non-crystalline In2O3, O atom (bonded to 3 In at 2.08 to 2.23 Å), undefected host, quenched structure no. 7 by r²SCAN (remark: such values missed their lab check; a learned potential made the glass) -> ¹⁷O quadrupolar coupling constant C_Q -3.48 MHz, EFG asymmetry parameter η 0.55
Ni3Si (Pm-3m), Mg migration by the vacancy mechanism, on Ni's site, paired with a vacancy of Ni by RPBE on r2SCAN geometries (remark: not checked against measurements; an upper bound; activation energies built on it missed their lab check) -> migration barrier in all three dimensions 1.02 eV, maximum saddle-point energy of the dopant-moving jumps, with the lowest dopant–vacancy pair as zero 0.29 eV
reactant complex of the gas-phase abstraction Mo((CH3)3CN)2(N(CH3)2)2 + OH → Mo((CH3)3CN)2(CH3NCH2)(N(CH3)2) + H2O, doublet spin state by r2SCAN-D4//ωB97X-D3(BJ) (remark: not checked against measurements) -> 298 K enthalpy referenced to the isolated reactants -168.7 kJ mol⁻¹
interstitial C near the SiO2/4H-SiC interfaces on both polar faces (model 3), C-face (000-1) 4H-SiC/a-SiO2, 0.6 Å into the SiO2 from interface 2, nearest neighbours 1 C + 1 O at charge +2, 1 C + 1 H + 1 O + 1 Si at charge -2 by HSE06 (remark: one site in one model; one charge is only metastable; includes a wider rearrangement of the stack; the defect moves or rebonds away from this site; this method missed its lab check) -> 0/-2 CTL referenced to the VBM of amorphous SiO2 5.89 eV, trap level (0/-2) below E_C of a-SiO2 1.58 eV
HfB2 (P6/mmm), Re migration by the vacancy mechanism, on Hf's site, paired with a vacancy of Hf, rich limits set by the pure elements or spontaneous vacancies, ignoring other compounds by PBEsol on r2SCAN geometries (remark: the same calculation in r2SCAN missed its lab check; may not be converged with the cell's size; diffusion in real samples may be far faster) -> Q with thermal equilibrium vacancies (Hf-rich limit) 10.63 eV, Q with thermal equilibrium vacancies (B-rich limit) 7.40 eV
amorphous oxide with a metal composition of In:Ga:Zn = 2:3:1, Ga atom (bonded to 4 O; 3.87 Å from the defect) at an O vacancy holding two H (charge 0; as two H on metals; the missing O was bonded to 1 In and 2 Ga; nearest metals In at 1.9 Å, Ga at 2.0 Å, Ga at 2.5 Å, Ga at 3.2 Å and Ga at 3.6 Å) by LAK on r2SCAN geometries (remark: such values missed their lab check; a learned potential made the glass; includes a lasting rearrangement of the glass) -> ⁷¹Ga NMR quadrupolar coupling parameter C_Q 11.1 MHz
the reaction Ru(C6H6)(chd)* → Ru(cyclo[CCHCHCHCHCH])(chd)* + H* on Al/Ru-terminated RuAl(110), chd: 1,3-cyclohexadiene by harmonic transition-state theory on RPBE//rev-vdW-DF2 (remark: an adsorbate's ring lies on the surface, and has nearly left its metal) -> log10 of the reverse rate constant in s⁻¹ at 300 °C, per site at unit coverages -3.8
a-SiO2 on a-InGaZnO4, Ga atom (bonded to 3 O at 1.80 to 1.83 Å and 1 F at 1.91 Å; bonded to the added F; 5.8 Å into the amorphous InGaZnO4 from the interface) at an O vacancy with added F (charge +1; 6.4 Å into the amorphous InGaZnO4 from the interface) in a stack by HSE06 ΔSCF (remark: atoms' shifts narrowly missed their lab check; one small model of the interface) -> Ga 2p core-level shift (CLS) referenced to the same atom in the defect-free cell 0.94 eV
coherent, periodic (001) multilayer of perovskite-phase SrTiO3 and SrZrO3, 2 and 2 cation planes in turn, stress-free, space group Pmc21, pseudocubic axes a ≤ b, single domain at 0 K and fixed strain by LDA (remark: the same calculation in r2SCAN+rVV10 missed its lab check; the cell is polar, so this may be a frozen ferroelectric's response; omits the quantum motion that keeps real SrTiO3 non-polar) -> mean static dielectric constant ε_0 43.4, out-of-plane ε_s 53.6, static dielectric constant along a 38.3, static dielectric tensor component ε_bb 38.3, static permittivity ε_c 53.6
the reaction NH2N* → NHN* + H* on Ir(100) by rev-vdW-DF2 (remark: not checked against measurements) -> ΔE_rxn (species adsorbed separately) -0.63 eV
Cl loss from adsorbed ScCl3 to give ScCl2* and Cl* on the Al/Sc termination of Al3Sc(111) after preadsorption of 5.2 C2H5/nm², 1.16 nm² of surface per periodic cell by RPBE//rev-vdW-DF2 (remark: the saddle has no imaginary mode on a rigid slab; the layer rearranges into a higher form than its reference, and a lower one may exist; getting through the layer probably has a higher barrier) -> activation energy (E_a) relative to the adsorbed reactant state 1.33 eV, transition-state energy referenced to the vapor-phase reactant 1.19 eV
N diffusion away from the bulk at the Sc-terminated ScSi(010) surface, axes c < a < b, the most weakly bound atom of an adsorbed layer of 10.3 N atoms/nm² (6 per cell), with the others left on the surface, from its most stable site up to 2.15 Å deep to that on the surface by RPBE + harmonic transition-state theory on rescaled rev-vdW-DF2 geometries and vibrations (remark: not checked against measurements) -> log10 of the rate coefficient in 1/s at 200 °C -0.6, log10 of the rate coefficient in 1/s at 300 °C 1.8, log10 of the rate coefficient in 1/s at 400 °C 3.4
amorphous InGaZnO4 of low density (4.75 g/cm³), O atom (bonded to 1 Ga and 2 Zn; 3.09 Å from the defect) at two interstitial H from a split H2 (charge 0; as one H on metal and a hydroxyl; the metals nearest to either H are Zn at 1.6 Å, Ga at 2.5 Å, Zn at 2.5 Å, Ga at 3.2 Å and In at 3.7 Å) by LAK on r2SCAN geometries (remark: such values missed their lab check; a learned potential made the glass) -> ¹⁷O quadrupolar coupling constant C_Q 4.33 MHz
N dangling-bond site backed by two Si with F added, close to the Si3N4/polar-GaN interfaces, 1.8 Å deep in a-Si3N4 on N-face GaN (000-1), interface 2 by HSE06 (remark: one site in one model; a lower structure may be missing; the passivant doesn't stay bonded at the defect; the defect moves or rebonds away from this site; this method missed its lab check) -> -1/-2 CTL relative to the GaN VBM 1.78 eV
silicon (100) (clean p(2×2) buckled-dimer starting surface, added fluorine coverage 13.5 nm⁻²), one impact of a neutral 35 eV Ar atom, incidence along the normal, impact parameter b = 1.30 Å to F at height 0.8 Å above the top and b = 1.50 Å to F at height 0.6 Å above the top, aimed 0.1 Å from the highest Si atom, slab at 0 K, at maximum projectile force by r²SCAN (remark: not checked against measurements; one trajectory, not a mean) -> relative potential energy (reference: substrate at rest, projectile far from the surface) 18.11 eV
transformation of Si(OH)(NH2)2(OSiH3) plus H2O2 into Si(OH)(NH2)2(OOH) plus SiH3(OH) under aqueous conditions, solutes in molecular (undissociated) form, 1 M in pure water, implicit solvation only by PBE0-D3(BJ)/SMD//B3LYP-D4 (remark: checked against only a few measurements) -> ΔG at 25 °C 26.3 kJ mol⁻¹
alpha-quartz silica, Mg-vacancy pair (Mg_Si–V_O), overall spin moment 1 μB when the defect charge is -1, 0 μB when it is -2, metastable arrangement when it is -2 by DD-r2SCAN (remark: such values missed their lab check) -> free-to-bound emission linewidth at 0 K (electron capture in charge state -1) 0.74 eV, full width at half maximum of the emission band at 0 K for hole capture at charge -2 0.72 eV
amorphous Ta2O5 with 4.7 OH groups/nm², C atom (in C3H7AlO; bonded to 3 H and C; 1.6 Å above the adsorbate-free surface's top heavy atom) of the adsorbed product of the step O-H* + O-AlMe(OiPr)* → (O)2Al(OiPr)* + CH4 (earlier: AlMe2(OiPr) monomer binds at O-H and loses Me as CH4), surface concentration Γ = 0.79 nm⁻² by r2SCAN on r2SCAN+rVV10 geometries (remark: one small patch, and a learned potential made the glass; the surface is metastable, as it has a lower form; the product may have lower forms) -> Bader atomic charge q(C) in the electronic ground state 0.01 e, Bader atomic charge q(C) in the core-hole final state, hole charge counted -1.13 e, Bader electrons gained by the adsorbate upon core-hole creation (overestimates the charge transfer) 0.07
additional S atom in a-TiSi, ground-state site, average across supercells by r²SCAN (remark: a most stable site has a host atom moved to another place, and a lower one may have been missed; a learned potential made the glass) -> S–host nearest-neighbor distance 2.34 Å, S coordination number 6
adsorbate-free Al(111), band of the rock of CH3 bonded to C (4 modes per cell) at the reacting site after the step Ru(dmbd)(CO)3 → Ru(dmbd)(CO)2* + CO* (dmbd = 2,3-dimethylbutadiene), cell covering 1.1 square nanometres by r2SCAN+rVV10 (remark: such values missed their lab check in r2SCAN+rVV10; the product may have lower forms) -> lowest harmonic frequency in the band 996 cm^-1, ν̃_harm of the band's highest-wavenumber component 1041 cm^-1
α-gallium nitride, As-Ga pair (As_N–Ga_i), lowest formation energy configuration for each q by HSE06 (remark: not checked against measurements) -> algebraically smallest eigenvalue of P_ij, the elastic dipole tensor, in the +1 charge state with E_F at the valence-band edge (positive if the crystal expands) 40.0 eV, second-largest principal value of the elastic dipole tensor P_ij at q = +1 with the Fermi level at the valence band edge (positive sign for expansion) 42.3 eV, largest elastic dipole eigenvalue at charge +1, Fermi energy at the valence-band maximum (positive if the lattice expands) 58.8 eV
near-interface Ge dangling bond with three Ge back-bonds at Al2O3/Ge(001), 0.7 Å into the Ge from interface 1, the upper (001) face of Ge against Al2O3, total charge 0, reaction: Ge• + NH3 → Ge-NH2 + H by r2SCAN + harmonic transition-state theory (remark: one path at one site in one model; the bonds that change differ from those named; the released atom ends up bonded, not free; a carrier stays in the bands, so the reacting atoms have another charge; only H's modes are counted, with one too many at the saddle; no tunnelling; not checked against measurements) -> forward H/D kinetic isotope effect at 125 °C 1.1, forward H/D kinetic isotope effect at 400 °C 1.0, reverse H/D kinetic isotope effect at 125 °C 0.8, reverse H/D kinetic isotope effect at 400 °C 0.8
gas-phase ion-pair formation e⁻ + SeMe(tBu) → SeMe⁻ + tBu⁺ + e⁻ by CCSD(T)//ωB97X-D3(BJ) (remark: not checked against measurements) -> thermodynamic energy threshold E_thr at 0 K 7.63 eV
a single Hf adatom on bare AlN(10-10) by HSE06//r2SCAN+rVV10 (remark: the same calculation in r2SCAN+rVV10 missed its lab check on barriers; the adatom is metastable, as it's lower once it enters or rearranges the surface) -> adatom migration barrier for hopping in the most favourable direction 0.990 eV, adatom migration barrier for hopping in the second most favourable direction 3.158 eV